Relaxed structures from a DFT study of N on O's site next to P on Ge's site in GeO2 (P3121)

They can include metastable forms and reference structures, such as a clean host or a free molecule. Learned potentials proposed many of the starting structures, and made any amorphous part.

A periodic cell (Ge41NO83P, charge +1, net moment 1 μB), relaxed in HSE06:
126
Lattice="-2.533 4.3873 -11.3955 12.6649 -4.3873 0 -10.1319 -8.7745 0" pbc="T T T"
Ge -6.211 -2.009 -11.388
Ge 3.875 -2.007 -11.365
Ge 1.342 2.398 -11.355
O 0.771 -4.832 -10.86
O -1.745 -0.473 -10.879
O -4.272 -4.885 -10.825
O -9.389 -4.832 -10.838
O 8.451 -0.674 -10.829
O -6.813 -0.469 -10.843
O 3.267 -0.473 -10.833
N -3.88 1.284 -10.217
O -3.72 -7.579 -10.147
O 1.275 -7.454 -10.037
O -6.293 -3.105 -10.038
O -1.258 -3.094 -10.05
O 3.82 -3.106 -10.02
O 1.276 1.309 -10.001
Ge -10.364 -4.35 -9.475
Ge -5.277 -4.401 -9.486
Ge -0.226 -4.382 -9.502
Ge 4.849 -4.404 -9.49
Ge -2.746 -0.02 -9.535
Ge 2.29 0.001 -9.468
Ge 7.391 -0.047 -9.484
O -6.303 -5.699 -8.957
O -1.248 -5.686 -8.97
O 3.841 -5.71 -8.95
O -3.775 -1.299 -8.982
O -1.265 3.115 -8.966
O 1.261 -1.289 -8.925
O 6.365 -1.321 -8.948
O -1.677 -8.333 -8.215
O -1.826 0.526 -8.172
O -9.376 -3.917 -8.111
O -4.292 -3.92 -8.132
O 0.753 -3.923 -8.136
O 5.833 -3.938 -8.127
O 3.305 0.456 -8.128
Ge -6.222 -6.781 -7.592
Ge -1.129 -6.779 -7.622
Ge 3.921 -6.775 -7.573
Ge -3.687 -2.379 -7.609
Ge 1.367 -2.395 -7.581
Ge 6.427 -2.407 -7.572
Ge -1.164 2.034 -7.602
O -4.579 -7.012 -7.068
O 0.499 -7.01 -7.067
O -2.049 -2.601 -7.071
O 8.076 -2.613 -7.064
O 0.463 1.761 -7.061
O -7.119 -2.653 -7.017
O 3.002 -2.637 -7.045
O -2.043 -6.199 -6.26
O -4.58 -1.735 -6.26
O 0.471 -10.52 -6.241
O -7.121 -6.16 -6.237
O 3.016 -6.123 -6.233
O 0.48 -1.787 -6.208
O 5.522 -1.763 -6.233
Ge -8.761 -6.385 -5.708
Ge -3.677 -6.404 -5.705
Ge 1.383 -6.382 -5.701
Ge 6.464 -6.386 -5.689
Ge -1.165 -2.003 -5.696
Ge 3.889 -2.016 -5.681
Ge 8.972 -1.998 -5.697
O -1.783 -9.245 -5.157
O 3.306 -9.23 -5.177
O 0.761 -4.851 -5.151
O 5.844 -4.853 -5.153
O -1.754 -0.459 -5.153
O -4.251 -4.858 -5.148
O 3.259 -0.493 -5.128
O -8.86 -7.465 -4.341
O -3.789 -7.486 -4.345
O 1.29 -7.473 -4.346
O -6.229 -3.062 -4.305
O -1.281 -3.095 -4.337
O 3.807 -3.105 -4.322
O 8.888 -3.093 -4.342
Ge -2.771 -8.783 -3.796
Ge 2.321 -8.767 -3.817
Ge -5.229 -4.385 -3.789
Ge -0.262 -4.405 -3.82
Ge 4.842 -4.402 -3.801
Ge 9.938 -4.361 -3.797
Ge 2.291 0.022 -3.779
O 1.299 -10.069 -3.281
O -1.272 -5.7 -3.267
O 3.827 -5.706 -3.264
O 6.329 -1.301 -3.262
O -6.27 -5.656 -3.234
O 8.939 -5.671 -3.224
O 1.217 -1.224 -3.18
O 3.313 -8.326 -2.453
O -6.834 -8.289 -2.437
O -1.783 -8.322 -2.434
O -4.212 -3.915 -2.43
O 0.674 -3.899 -2.427
O 5.815 -3.931 -2.433
O 10.914 -3.909 -2.428
Ge 1.407 -11.14 -1.917
Ge -6.208 -6.763 -1.889
Ge -1.163 -6.788 -1.906
Ge 3.921 -6.794 -1.907
Ge -3.747 -2.35 -1.872
Ge 1.296 -2.38 -1.901
Ge 6.412 -2.387 -1.904
O 3.028 -11.398 -1.351
O 0.477 -7.017 -1.378
O 8.049 -2.617 -1.365
O -4.578 -7.019 -1.347
O 5.555 -7.024 -1.349
O 2.86 -2.623 -1.236
O -2.08 -2.517 -1.185
O 0.49 -10.535 -0.564
O 3.019 -6.167 -0.554
O 0.209 -1.785 -0.574
O 5.482 -1.765 -0.568
O -7.106 -6.132 -0.535
O -2.048 -6.137 -0.548
O 8.052 -6.129 -0.509
Ge -1.144 -10.781 -0.037
Ge 3.923 -10.751 0.001
Ge 1.385 -6.41 -0.022
P -1.209 -2.006 -0.03

A periodic cell (Ge41NO83P), relaxed in HSE06:
126
Lattice="-2.533 4.3873 -11.3955 12.6649 -4.3873 0 -10.1319 -8.7745 0" pbc="T T T"
Ge 1.394 -6.372 -11.392
Ge -6.211 -2.008 -11.394
Ge -1.163 -1.985 -11.391
Ge 3.89 -2.003 -11.382
P -3.76 2.333 -11.354
Ge 1.328 2.402 -11.368
O 8.348 -0.632 -10.968
O 0.783 -4.838 -10.856
O -6.841 -0.478 -10.863
O -1.739 -0.451 -10.855
O -4.279 -4.885 -10.831
O -9.368 -4.823 -10.827
O 3.278 -0.47 -10.845
O -3.699 -7.551 -10.098
O -1.262 -3.106 -10.057
N -3.847 1.388 -10.15
O 1.292 -7.456 -10.03
O -6.3 -3.105 -10.044
O 3.818 -3.099 -10.032
O 1.282 1.308 -10.015
Ge -2.826 0.088 -9.575
Ge -10.351 -4.357 -9.463
Ge -5.271 -4.389 -9.486
Ge -0.226 -4.382 -9.508
Ge 4.85 -4.393 -9.498
Ge 7.429 -0.081 -9.546
Ge 2.296 0.002 -9.484
O -6.297 -5.688 -8.953
O -1.239 -5.693 -8.977
O -3.777 -1.277 -9.007
O 3.834 -5.69 -8.945
O 1.275 -1.293 -8.939
O 6.35 -1.287 -8.938
O -1.234 3.112 -8.95
O -1.643 -8.362 -8.258
O -1.81 0.476 -8.182
O -9.356 -3.905 -8.11
O -4.291 -3.896 -8.138
O 0.754 -3.92 -8.142
O 5.827 -3.926 -8.135
O 3.301 0.462 -8.137
Ge -6.226 -6.777 -7.595
Ge -1.125 -6.811 -7.648
Ge 3.926 -6.759 -7.572
Ge 1.365 -2.391 -7.589
Ge 6.438 -2.394 -7.592
Ge -3.674 -2.341 -7.645
Ge -1.179 1.984 -7.62
O -4.591 -7.014 -7.055
O 0.503 -7.011 -7.073
O -2.05 -2.613 -7.079
O 0.455 1.742 -7.057
O -7.112 -2.632 -7.022
O 2.997 -2.639 -7.047
O 8.061 -2.641 -7.033
O -2.04 -6.233 -6.283
O 10.605 -1.766 -6.252
O -4.564 -1.727 -6.27
O -7.134 -6.159 -6.244
O 3.015 -6.119 -6.231
O 0.477 -1.78 -6.219
O 5.521 -1.76 -6.248
Ge -8.774 -6.393 -5.714
Ge -3.67 -6.411 -5.707
Ge 1.378 -6.379 -5.704
Ge 6.486 -6.381 -5.696
Ge -1.171 -2 -5.712
Ge 3.894 -2.015 -5.69
Ge 8.979 -2.007 -5.699
O -1.768 -9.246 -5.162
O 3.304 -9.235 -5.175
O 0.759 -4.85 -5.151
O -1.763 -0.462 -5.163
O -4.227 -4.863 -5.142
O 5.852 -4.857 -5.146
O 3.253 -0.499 -5.129
O 1.29 -7.473 -4.351
O -1.282 -3.095 -4.354
O -8.856 -7.464 -4.339
O -3.777 -7.494 -4.346
O -6.217 -3.071 -4.325
O 3.817 -3.107 -4.333
O 8.893 -3.086 -4.331
Ge -2.75 -8.785 -3.799
Ge 2.32 -8.766 -3.816
Ge -5.204 -4.375 -3.784
Ge -0.257 -4.39 -3.814
Ge 4.845 -4.403 -3.801
Ge 9.933 -4.37 -3.8
Ge 2.281 0.011 -3.777
O 1.299 -10.062 -3.273
O -1.263 -5.698 -3.273
O 3.823 -5.699 -3.258
O 6.353 -1.304 -3.258
O 8.924 -5.667 -3.225
O -6.252 -5.648 -3.237
O 1.208 -1.226 -3.178
O 3.313 -8.317 -2.456
O 10.93 -3.906 -2.454
O -6.832 -8.287 -2.448
O -1.757 -8.319 -2.444
O -4.196 -3.903 -2.43
O 0.683 -3.888 -2.433
O 5.816 -3.928 -2.433
Ge 1.403 -11.145 -1.915
Ge -6.204 -6.762 -1.898
Ge -1.15 -6.78 -1.907
Ge 3.909 -6.784 -1.896
Ge 1.241 -2.354 -1.858
Ge 6.418 -2.389 -1.898
Ge -3.682 -2.347 -1.86
O -4.577 -7.029 -1.351
O 0.485 -6.998 -1.368
O 5.546 -7.019 -1.354
O 3.027 -11.393 -1.35
O 8.046 -2.631 -1.341
O 2.84 -2.593 -1.248
O -2.035 -2.494 -1.241
O 0.484 -10.532 -0.569
O -2.052 -6.15 -0.556
O 0.197 -1.751 -0.554
O 5.472 -1.763 -0.578
O 3.013 -6.164 -0.54
O -7.107 -6.135 -0.545
O 8.061 -6.133 -0.521
Ge -1.141 -10.792 -0.013

A periodic cell (Ge41NO83P, charge +1, net moment 1 μB), relaxed in DD-r2SCAN (33.9% exact exchange):
126
Lattice="-2.4979 4.3265 -11.2657 12.4895 -4.3265 0 -9.9916 -8.653 0" pbc="T T T"
Ge -6.117 -1.962 -11.262
Ge 3.827 -1.959 -11.237
Ge 1.329 2.384 -11.229
O -1.725 -0.446 -10.767
O -4.226 -4.793 -10.718
O -9.272 -4.743 -10.724
O 0.749 -4.745 -10.748
O 8.316 -0.638 -10.724
O -6.728 -0.44 -10.73
O 3.208 -0.444 -10.719
N -3.835 1.285 -10.09
O -3.678 -7.446 -10.023
O 1.242 -7.33 -9.918
O -6.216 -3.039 -9.918
O -1.251 -3.031 -9.933
O 3.753 -3.043 -9.901
O 1.244 1.312 -9.882
Ge -10.241 -4.285 -9.369
Ge -5.221 -4.335 -9.382
Ge -0.24 -4.317 -9.397
Ge 4.763 -4.339 -9.386
Ge -2.717 -0.021 -9.428
Ge 2.238 0.006 -9.362
Ge 7.27 -0.042 -9.382
O -6.225 -5.633 -8.867
O -1.242 -5.619 -8.878
O 3.775 -5.643 -8.86
O -3.729 -1.297 -8.89
O 6.262 -1.312 -8.854
O -1.261 3.059 -8.876
O 1.23 -1.282 -8.832
O -1.666 -8.23 -8.118
O -1.8 0.502 -8.074
O -9.258 -3.875 -8.015
O -4.242 -3.881 -8.036
O 0.734 -3.883 -8.04
O 5.742 -3.896 -8.032
O 3.247 0.437 -8.029
Ge -6.127 -6.697 -7.51
Ge -1.106 -6.696 -7.539
Ge 3.873 -6.691 -7.49
Ge -3.626 -2.359 -7.525
Ge 1.355 -2.373 -7.497
Ge 6.343 -2.383 -7.489
Ge -1.138 1.994 -7.519
O -4.496 -6.914 -6.999
O 0.51 -6.91 -6.997
O -7.002 -2.612 -6.95
O -2.001 -2.565 -6.998
O 2.978 -2.598 -6.974
O 7.982 -2.571 -6.998
O 0.478 1.743 -6.99
O 0.483 -10.368 -6.17
O -7.001 -6.067 -6.163
O -1.996 -6.106 -6.186
O 2.993 -6.032 -6.159
O -4.497 -1.708 -6.185
O 5.463 -1.736 -6.156
O 0.491 -1.759 -6.132
Ge -8.629 -6.276 -5.646
Ge -3.618 -6.297 -5.644
Ge 1.371 -6.275 -5.64
Ge 6.381 -6.28 -5.628
Ge -1.142 -1.957 -5.632
Ge 3.841 -1.97 -5.618
Ge 8.855 -1.95 -5.639
O -1.769 -9.094 -5.111
O 3.253 -9.078 -5.129
O -4.202 -4.77 -5.101
O 0.74 -4.762 -5.103
O 5.754 -4.764 -5.105
O 3.205 -0.465 -5.08
O -1.74 -0.432 -5.105
O -3.749 -7.362 -4.293
O -8.746 -7.338 -4.287
O 1.261 -7.349 -4.294
O -6.157 -3.002 -4.255
O -1.277 -3.032 -4.281
O 3.74 -3.045 -4.269
O 8.754 -3.027 -4.292
Ge -2.751 -8.657 -3.758
Ge 2.272 -8.641 -3.778
Ge -5.175 -4.321 -3.75
Ge -0.277 -4.341 -3.78
Ge 4.757 -4.339 -3.762
Ge 9.78 -4.296 -3.758
Ge 2.241 0.026 -3.738
O 1.271 -9.943 -3.257
O -6.195 -5.59 -3.208
O -1.267 -5.637 -3.242
O 3.765 -5.644 -3.24
O 8.797 -5.599 -3.198
O 6.229 -1.295 -3.237
O 1.187 -1.219 -3.155
O -6.75 -8.188 -2.404
O -1.768 -8.221 -2.404
O 3.257 -8.226 -2.421
O -4.167 -3.87 -2.4
O 0.649 -3.857 -2.395
O 5.722 -3.889 -2.402
O 10.753 -3.868 -2.398
Ge 1.395 -10.996 -1.902
Ge -6.115 -6.68 -1.871
Ge -1.141 -6.705 -1.888
Ge 3.877 -6.713 -1.889
Ge 1.278 -2.355 -1.88
Ge 6.328 -2.364 -1.886
Ge -3.691 -2.324 -1.853
O 0.488 -6.918 -1.374
O 7.954 -2.578 -1.362
O 3.005 -11.238 -1.347
O -4.496 -6.918 -1.342
O 5.498 -6.924 -1.344
O 2.835 -2.578 -1.234
O -2.04 -2.48 -1.187
O 0.501 -10.384 -0.557
O 0.222 -1.751 -0.561
O 5.423 -1.737 -0.557
O 2.997 -6.079 -0.546
O -6.99 -6.043 -0.525
O -2.001 -6.045 -0.54
O 7.957 -6.035 -0.497
Ge -1.122 -10.611 -0.041
Ge 3.875 -10.585 -0.003
Ge 1.375 -6.304 -0.027
P -1.192 -1.959 -0.035

A periodic cell (Ge41NO83P), relaxed in DD-r2SCAN (33.9% exact exchange):
126
Lattice="-2.4979 4.3265 -11.2657 12.4895 -4.3265 0 -9.9916 -8.653 0" pbc="T T T"
Ge 1.379 -6.268 -11.263
Ge -6.12 -1.962 -11.264
Ge 3.837 -1.957 -11.252
Ge -1.143 -1.941 -11.262
P -3.712 2.316 -11.226
Ge 1.313 2.386 -11.239
O 8.221 -0.6 -10.851
O -4.234 -4.797 -10.719
O 0.758 -4.751 -10.742
O -9.254 -4.735 -10.712
O -6.761 -0.451 -10.748
O -1.727 -0.423 -10.74
O 3.215 -0.443 -10.728
O -3.661 -7.425 -9.975
N -3.822 1.382 -10.026
O 1.257 -7.333 -9.907
O -6.225 -3.041 -9.922
O -1.26 -3.044 -9.937
O 3.748 -3.037 -9.911
O 1.248 1.311 -9.892
Ge -2.808 0.087 -9.466
Ge -10.228 -4.292 -9.355
Ge -5.218 -4.326 -9.38
Ge -0.243 -4.319 -9.401
Ge 4.761 -4.33 -9.391
Ge 7.304 -0.078 -9.438
Ge 2.24 0.006 -9.374
O -6.222 -5.624 -8.86
O -1.236 -5.628 -8.883
O 3.764 -5.625 -8.852
O -3.736 -1.278 -8.915
O -1.229 3.055 -8.856
O 1.239 -1.288 -8.843
O 6.241 -1.28 -8.842
O -1.637 -8.261 -8.156
O -1.8 0.455 -8.082
O -9.237 -3.865 -8.01
O -4.243 -3.859 -8.038
O 0.731 -3.881 -8.043
O 5.732 -3.886 -8.036
O 3.24 0.441 -8.036
Ge -1.106 -6.729 -7.562
Ge -3.617 -2.323 -7.559
Ge -6.135 -6.695 -7.509
Ge 3.876 -6.676 -7.487
Ge 1.349 -2.37 -7.502
Ge 6.35 -2.372 -7.507
Ge -1.158 1.945 -7.534
O -4.512 -6.917 -6.983
O 0.512 -6.913 -7.001
O -6.997 -2.591 -6.952
O -2.004 -2.578 -7.006
O 2.97 -2.601 -6.974
O 7.962 -2.602 -6.962
O 0.463 1.717 -6.983
O -7.02 -6.07 -6.168
O -1.996 -6.14 -6.205
O 2.988 -6.03 -6.153
O -4.483 -1.7 -6.194
O 5.458 -1.735 -6.168
O 10.472 -1.737 -6.176
O 0.484 -1.753 -6.14
Ge -8.648 -6.288 -5.649
Ge -3.613 -6.306 -5.643
Ge 1.363 -6.274 -5.641
Ge 6.402 -6.275 -5.632
Ge -1.152 -1.957 -5.646
Ge 3.842 -1.971 -5.625
Ge 8.857 -1.96 -5.637
O -1.758 -9.097 -5.114
O 3.245 -9.087 -5.125
O -4.182 -4.776 -5.092
O 0.735 -4.763 -5.101
O 5.76 -4.769 -5.096
O 3.193 -0.474 -5.076
O -1.753 -0.436 -5.113
O -3.738 -7.37 -4.29
O 1.257 -7.351 -4.296
O -8.748 -7.34 -4.281
O -6.147 -3.011 -4.272
O -1.282 -3.034 -4.297
O 3.747 -3.048 -4.277
O 8.755 -3.021 -4.276
Ge -2.733 -8.661 -3.757
Ge 2.267 -8.642 -3.775
Ge -0.276 -4.329 -3.773
Ge 4.757 -4.342 -3.759
Ge 9.772 -4.305 -3.758
Ge -5.153 -4.312 -3.742
Ge 2.227 0.013 -3.732
O 1.267 -9.937 -3.245
O -6.18 -5.584 -3.207
O -1.261 -5.636 -3.247
O 3.757 -5.637 -3.23
O 8.779 -5.597 -3.198
O 6.25 -1.299 -3.23
O 1.173 -1.222 -3.147
O -6.751 -8.187 -2.412
O -1.745 -8.22 -2.411
O 3.252 -8.218 -2.421
O -4.153 -3.86 -2.396
O 5.72 -3.888 -2.399
O 10.764 -3.866 -2.421
O 0.655 -3.848 -2.397
Ge 1.389 -11.003 -1.896
Ge -6.114 -6.681 -1.876
Ge -1.13 -6.699 -1.887
Ge 3.859 -6.704 -1.874
Ge 6.333 -2.368 -1.877
Ge -3.632 -2.32 -1.84
Ge 1.223 -2.333 -1.834
O 0.493 -6.898 -1.361
O 3.001 -11.235 -1.343
O -4.498 -6.929 -1.343
O 5.484 -6.921 -1.345
O 7.95 -2.593 -1.335
O 2.813 -2.552 -1.243
O -1.996 -2.45 -1.242
O 0.493 -10.383 -0.558
O 5.411 -1.736 -0.564
O -2.008 -6.06 -0.546
O 2.986 -6.075 -0.528
O -6.993 -6.047 -0.531
O 7.961 -6.041 -0.507
O 0.209 -1.727 -0.532
Ge -1.12 -10.625 -0.015

A periodic cell (Ge41NO83P, charge +1, net moment 1 μB), relaxed in r2SCAN:
126
Lattice="-2.4937 4.3191 -11.3492 12.4683 -4.3191 0 -9.9746 -8.6383 0" pbc="T T T"
Ge -6.101 -1.948 -11.346
Ge 3.822 -1.944 -11.319
Ge 1.334 2.387 -11.315
O 0.748 -4.699 -10.852
O -1.714 -0.403 -10.866
O -9.273 -4.702 -10.839
O -4.218 -4.739 -10.826
O 8.306 -0.6 -10.822
O -6.717 -0.396 -10.835
O 3.203 -0.398 -10.822
N -3.857 1.302 -10.152
O -3.72 -7.411 -10.068
O 1.199 -7.301 -9.967
O -6.244 -3.013 -9.968
O -1.285 -3.008 -9.982
O 3.707 -3.018 -9.95
O 1.206 1.332 -9.93
Ge -5.221 -4.324 -9.454
Ge -0.249 -4.311 -9.467
Ge 4.742 -4.332 -9.457
Ge -2.723 -0.012 -9.498
Ge -10.237 -4.282 -9.441
Ge 2.224 0.008 -9.429
Ge 7.239 -0.039 -9.447
O 3.729 -5.653 -8.952
O -6.245 -5.643 -8.959
O -1.28 -5.626 -8.966
O -3.758 -1.309 -8.979
O -1.295 3.029 -8.963
O 1.191 -1.299 -8.922
O 6.203 -1.325 -8.942
O -1.666 -8.256 -8.15
O -9.235 -3.915 -8.061
O -4.232 -3.91 -8.074
O 0.736 -3.919 -8.077
O 5.731 -3.932 -8.069
O 3.243 0.397 -8.063
O -1.794 0.453 -8.102
Ge -6.109 -6.693 -7.566
Ge -1.103 -6.69 -7.593
Ge 3.87 -6.691 -7.551
Ge -3.615 -2.358 -7.58
Ge 1.357 -2.377 -7.553
Ge -1.129 1.978 -7.572
Ge 6.334 -2.388 -7.546
O -4.45 -6.922 -7.076
O 0.542 -6.923 -7.074
O -1.964 -2.582 -7.071
O 3.008 -2.614 -7.05
O 8.004 -2.583 -7.084
O 0.514 1.714 -7.062
O -6.956 -2.629 -7.029
O 0.518 -10.331 -6.189
O -1.956 -6.068 -6.203
O -6.951 -6.032 -6.185
O 3.02 -6.007 -6.185
O -4.457 -1.682 -6.205
O 0.525 -1.734 -6.153
O 5.491 -1.716 -6.175
Ge -8.606 -6.257 -5.686
Ge -3.607 -6.276 -5.685
Ge 1.372 -6.26 -5.683
Ge 6.373 -6.261 -5.671
Ge 3.839 -1.958 -5.66
Ge -1.134 -1.944 -5.672
Ge 8.843 -1.938 -5.685
O -1.767 -9.038 -5.177
O 3.249 -9.023 -5.189
O -4.195 -4.719 -5.162
O 0.743 -4.715 -5.166
O 5.742 -4.715 -5.165
O -1.734 -0.388 -5.165
O 3.206 -0.419 -5.146
O -8.76 -7.303 -4.291
O -3.778 -7.33 -4.301
O 1.22 -7.321 -4.302
O -6.188 -2.979 -4.263
O -1.305 -3.005 -4.286
O 3.694 -3.019 -4.275
O 8.696 -3.005 -4.306
Ge -2.754 -8.642 -3.787
Ge 2.258 -8.628 -3.804
Ge -5.179 -4.313 -3.777
Ge -0.284 -4.335 -3.81
Ge 4.736 -4.33 -3.788
Ge 9.751 -4.286 -3.787
Ge 2.234 0.026 -3.767
O 1.23 -9.944 -3.299
O 3.72 -5.653 -3.287
O -6.224 -5.6 -3.255
O -1.3 -5.647 -3.291
O 8.744 -5.611 -3.25
O 6.183 -1.31 -3.284
O 1.153 -1.238 -3.208
O 3.253 -8.254 -2.414
O -6.73 -8.22 -2.398
O -1.759 -8.248 -2.401
O -4.16 -3.903 -2.392
O 0.652 -3.895 -2.389
O 5.707 -3.92 -2.392
O 10.728 -3.9 -2.391
Ge 1.399 -10.988 -1.913
Ge -6.099 -6.678 -1.884
Ge -1.131 -6.702 -1.903
Ge 3.875 -6.71 -1.903
Ge 1.29 -2.365 -1.899
Ge 6.323 -2.366 -1.899
Ge -3.686 -2.325 -1.864
O 3.036 -11.246 -1.381
O -4.451 -6.925 -1.378
O 0.524 -6.927 -1.407
O 5.525 -6.932 -1.378
O 7.978 -2.596 -1.399
O 2.878 -2.607 -1.279
O -2.002 -2.487 -1.214
O 0.539 -10.357 -0.527
O -4.52 -10.344 -0.532
O -6.944 -6.015 -0.503
O -1.961 -6.013 -0.521
O 3.03 -6.048 -0.522
O 7.976 -5.997 -0.475
O 0.261 -1.729 -0.542
Ge -1.116 -10.583 -0.042
Ge 3.873 -10.562 -0.002
Ge 1.379 -6.284 -0.025
P -1.175 -1.948 -0.029

A periodic cell (Ge41NO83P), relaxed in r2SCAN:
126
Lattice="-2.4937 4.3191 -11.3492 12.4683 -4.3191 0 -9.9746 -8.6383 0" pbc="T T T"
Ge 1.38 -6.253 -11.346
Ge -6.103 -1.948 -11.348
Ge -1.135 -1.93 -11.344
Ge 3.833 -1.944 -11.335
P -3.697 2.322 -11.306
Ge 1.318 2.389 -11.325
O 8.205 -0.564 -10.952
O -6.748 -0.407 -10.852
O -9.251 -4.692 -10.826
O -4.226 -4.744 -10.829
O 0.757 -4.706 -10.846
O -1.716 -0.382 -10.84
O 3.21 -0.399 -10.831
N -3.844 1.4 -10.08
O -3.696 -7.391 -10.023
O 1.216 -7.303 -9.956
O -6.252 -3.016 -9.973
O -1.295 -3.022 -9.985
O 3.704 -3.013 -9.96
O 1.211 1.331 -9.94
Ge -5.217 -4.318 -9.451
Ge -0.252 -4.313 -9.47
Ge 4.742 -4.322 -9.462
Ge 7.275 -0.077 -9.506
Ge -2.813 0.09 -9.535
Ge -10.221 -4.288 -9.426
Ge 2.226 0.006 -9.442
O -6.243 -5.636 -8.953
O -1.273 -5.636 -8.971
O -3.767 -1.292 -9.001
O 3.721 -5.635 -8.944
O 1.199 -1.304 -8.932
O 6.18 -1.291 -8.927
O -1.262 3.028 -8.944
O -1.639 -8.287 -8.187
O -9.212 -3.903 -8.054
O -4.233 -3.891 -8.075
O 0.734 -3.918 -8.08
O 5.723 -3.921 -8.073
O -1.797 0.413 -8.117
O 3.236 0.399 -8.07
Ge -6.116 -6.693 -7.566
Ge -1.103 -6.724 -7.615
Ge 1.351 -2.375 -7.558
Ge 6.343 -2.376 -7.563
Ge -3.606 -2.325 -7.614
Ge -1.15 1.931 -7.586
Ge 3.875 -6.675 -7.546
O -4.464 -6.926 -7.063
O 0.543 -6.926 -7.077
O -1.966 -2.596 -7.078
O 3 -2.617 -7.051
O 0.499 1.689 -7.054
O -6.949 -2.607 -7.03
O 7.984 -2.616 -7.045
O 0.515 -10.349 -6.196
O -1.956 -6.1 -6.221
O -6.969 -6.037 -6.189
O 3.016 -6.003 -6.178
O -4.44 -1.678 -6.211
O 0.518 -1.731 -6.16
O 5.485 -1.714 -6.185
Ge -8.623 -6.269 -5.69
Ge -3.603 -6.283 -5.684
Ge 1.364 -6.258 -5.685
Ge 6.394 -6.255 -5.672
Ge 3.841 -1.959 -5.666
Ge -1.145 -1.944 -5.685
Ge 8.845 -1.947 -5.682
O -1.758 -9.039 -5.179
O 3.243 -9.031 -5.186
O -4.179 -4.725 -5.155
O 0.736 -4.715 -5.165
O 5.749 -4.719 -5.156
O -1.748 -0.392 -5.174
O 3.193 -0.428 -5.142
O -8.761 -7.305 -4.285
O -3.77 -7.337 -4.298
O 1.218 -7.321 -4.304
O -6.18 -2.987 -4.277
O -1.312 -3.007 -4.3
O 3.7 -3.022 -4.283
O 8.7 -2.996 -4.289
Ge -2.74 -8.645 -3.786
Ge 2.255 -8.628 -3.802
Ge -5.158 -4.303 -3.769
Ge -0.283 -4.323 -3.802
Ge 4.735 -4.333 -3.786
Ge 9.743 -4.296 -3.788
Ge 2.219 0.012 -3.759
O 1.227 -9.939 -3.291
O -6.21 -5.593 -3.254
O -1.293 -5.647 -3.295
O 3.713 -5.648 -3.278
O 6.2 -1.314 -3.278
O 8.725 -5.606 -3.249
O 1.138 -1.242 -3.198
O -6.731 -8.218 -2.404
O -1.74 -8.247 -2.407
O 3.248 -8.247 -2.415
O -4.145 -3.892 -2.391
O 0.658 -3.888 -2.39
O 5.703 -3.918 -2.389
O 10.742 -3.899 -2.415
Ge 1.392 -10.994 -1.91
Ge -6.098 -6.679 -1.889
Ge -1.122 -6.697 -1.902
Ge 3.857 -6.702 -1.888
Ge 6.327 -2.37 -1.891
Ge -3.624 -2.321 -1.854
Ge 1.233 -2.343 -1.85
O 3.032 -11.244 -1.377
O -4.453 -6.935 -1.379
O 0.529 -6.909 -1.394
O 5.511 -6.93 -1.38
O 7.974 -2.611 -1.375
O 2.854 -2.579 -1.287
O -1.959 -2.454 -1.271
O 0.531 -10.35 -0.533
O -4.532 -10.345 -0.538
O -6.946 -6.019 -0.509
O -1.967 -6.027 -0.526
O 3.018 -6.046 -0.506
O 7.979 -6.005 -0.486
O 0.247 -1.71 -0.508
Ge -1.114 -10.598 -0.017
